- wurtzite AlN [P63mc], Hg on Al's site, charge 0, spin 1/2, about C3v symmetry, nucleus: N with 4 Al at 1.91 to 1.92 Å, 5.25 Å from the atom with the most spin: r2SCAN on HSE06 geometries ¹⁴N quadrupole coupling constant e²qQ/h 0.24 MHz, spin density integrated over the atom's Voronoi cell 0.031 electrons
- cubic BN, cobalt incorporated on the boron sublattice, charge 0, spin 1, about Cs symmetry, nucleus: N with 3 B at 1.51 to 1.55 Å and 1 Co at 1.77 Å, 1.77 Å from the atom with the most spin: PBEsol on HSE06 geometries (remark: the sign means little, as η is near 1) ¹⁴N quadrupole coupling constant e²qQ/h -0.56 MHz
- GaN, platinum incorporated on the gallium sublattice, charge +2, spin 1/2, about Cs symmetry, nucleus: N with 1 Pt at 1.96 Å and 3 Ga at 2.01 to 2.03 Å, 1.96 Å from the atom with the most spin: r2SCAN on HSE06 geometries ¹⁴N quadrupole coupling constant e²qQ/h 4.04 MHz, spin density integrated over the atom's Voronoi cell 0.068 electrons